We ran r2SCAN meta-GGA on zinc sulfide (space group P3m1) and found that its electron density-of-states effective mass is 0.20 m_0, its effective conduction band density of states (300 K) is 2.3e+18 per cm³, its CB1–CB2 separation is 0.02 eV, its valence-band hole effective mass is 1.2 m_0, its m_h* (DOS) is 2.0 m_0 and its effective valence band density of states (300 K) is 7.2e+19 per cm³. In experiments on ZnS (phase not stated), the hole mass is 0.59 m_e. When C12H12Cl2GaN (space group P21) is calculated with r²SCAN+rVV10, the electron density-of-states effective mass is 6.3 m_0, the effective conduction band density of states (300 K) is 4e+20 per cm³, the CB1–CB2 separation is 0.00 eV, the valence-band hole effective mass is 40 m_0, the m_h* (DOS) is 19 m_0 and the effective valence band density of states (300 K) is 2.1e+21 per cm³. When C10H7Br5O2 (space group Cc) is calculated with r²SCAN+rVV10, the electron density-of-states effective mass is 3.1 m_0, the effective conduction band density of states (300 K) is 1.4e+20 per cm³, the CB1–CB2 separation is 0.08 eV, the valence-band hole effective mass is 5.5 m_0, the m_h* (DOS) is 6.9 m_0 and the effective valence band density of states (300 K) is 4.6e+20 per cm³. When PbSbF7 (space group P-1) is calculated with r²SCAN+rVV10, the electron density-of-states effective mass is 1.3 m_0, the effective conduction band density of states (300 K) is 3.6e+19 per cm³, the CB1–CB2 separation is 0.50 eV, the valence-band hole effective mass is 5.1 m_0, the m_h* (DOS) is 4.8 m_0 and the effective valence band density of states (300 K) is 2.6e+20 per cm³. When AgPd2S3 (space group P-3m1) is calculated with r2SCAN meta-GGA, the electron density-of-states effective mass is 0.86 m_0, the effective conduction band density of states (300 K) is 2e+19 per cm³, the CB1–CB2 separation is 1.18 eV, the valence-band hole effective mass is 0.77 m_0, the m_h* (DOS) is 1.9 m_0 and the effective valence band density of states (300 K) is 6.5e+19 per cm³. We ran r²SCAN+rVV10 on Fr3RbNa2Bi2 (space group P3m1) and found that its electron density-of-states effective mass is 0.094 m_0, its effective conduction band density of states (300 K) is 7.3e+17 per cm³, its CB1–CB2 separation is 1.61 eV, its valence-band hole effective mass is 3.2 m_0, its m_h* (DOS) is 5.3 m_0 and its effective valence band density of states (300 K) is 3.1e+20 per cm³. When KCaIBr2 (space group Cmcm) is calculated with r²SCAN+rVV10, the electron density-of-states effective mass is 1.0 m_0, the effective conduction band density of states (300 K) is 2.6e+19 per cm³, the CB1–CB2 separation is 0.06 eV, the valence-band hole effective mass is 1.2 m_0, the m_h* (DOS) is 3.6 m_0 and the effective valence band density of states (300 K) is 1.7e+20 per cm³. When Sr2Ru3O10 (space group P-1) is calculated with r2SCAN meta-GGA, the electron density-of-states effective mass is 6.2 m_0, the effective conduction band density of states (300 K) is 3.9e+20 per cm³, the spacing of the two lowest conduction bands in the spin channel of the CBM is 0.01 eV, the valence-band hole effective mass is 2.9 m_0, the m_h* (DOS) is 6.4 m_0 and the effective valence band density of states (300 K) is 4e+20 per cm³.